## YCuO3 [P63cm]
r²SCAN results
lightness (L*): 63
a* (CIELAB colour): -3
CIE b*: 30
C*ab: 31

## C10H6Cd2Cl4CuN4O4 [C2/c]
HSE results
computed band gap: 3.3 eV